Sr5N2S2 (0 1 0) (C2/m), film 9.7 angstroms in thickness / optB88-vdW / IP 3.2 eV
CaLa2Ir, (11-20) surface slab, film thickness ~8 Å, plane indexed on the ordered lattice, Y replacing the outermost Ca atoms / r2SCAN meta-GGA / magnetic moment per atom 0.1 μB/atom
HfZn2Ga2 (1 1 0) (Cmcm), film 7.6 angstroms in thickness / r2SCAN meta-GGA / mean nearest-neighbor separation 2.619 angstrom / slab thickness between the outermost nuclei 6.867 angstrom / closest atom–atom distance 2.491 angstrom
Fe3Al (I4/mmm), (100) surface, 6.0 Å film / DFT (PBEsol) / electronic DOS in a window of about ±0.2 eV centered on the Fermi energy 0.911 states/eV per atom / largest local magnetic moment (spin contribution) 2.462 μB
Fe2Te3Se (Pm) / r2SCAN+rVV10 / theoretical widest band gap in the vicinity of the Fermi level 0.345 eV / theoretical gap between the highest occupied and lowest unoccupied levels 0.345 eV
Cu4Sn3Bi (Pmm2) / HSE06 hybrid DFT / electronic DOS in a window of about ±0.4 eV centered on the Fermi energy 0.314 states/eV per atom
Ba2HfS2Se2 (I4/mmm), (100) surface, 12.3 Å film / PET-OMat-S (machine-learned potential) / surface energy σ 0.5 J/m²
Sn4Ge4TeSSe6 (Pm) / WC (remark: doubtful: the gap is so narrow that the bands may be inverted) / harmonic average of the effective mass of holes over crystal directions 0.174 m0
SrCaAu2Sn2 (P-3m1) / PET-OMat-S (machine-learned potential) / bulk modulus K 48 GPa
Zn2Ti3O8 (C2/m), neutral vacancy on the titanium sublattice (site 1 of 2), 26 atoms/cell / r2SCAN meta-GGA (remark: doubtful: the cell, or its vacuum, may be too small for this result) / average outward displacement of the defect's nearest neighbors 0.279 angstrom / maximum host-atom displacement 0.449 angstrom
Ti4CuGaN2 (P-6m2), (11-20) surface, 7.4 Å film / PET-OMat-S (machine-learned potential) / surface energy σ 2.0 J/m²
PdSeS (P3m1), 2D sheet, 2-layer stack / DFT-LDA (remark: doubtful) / workfunction 4.8 eV
Ga6N3As2Sb (Cm) / DFT (PBEsol) / electronic DOS in a window of about ±0.4 eV centered on the Fermi energy 0.118 states/eV per atom
ScTi4In5 (P4/mmm) / r2SCAN+D3(BJ) (remark: doubtful) / magnetic moment per atom 0.1 μB/atom
Zr3Au2Zn4 (0 0 1) (C2/m), film 7.0 angstroms in thickness / PET-OMat-S (machine-learned potential) / surface energy σ 1.2 J/m²
Sc6Ru5 (Immm) / MACE-MPA-0 (machine-learned potential) / elastic Debye temperature θD 324.2 K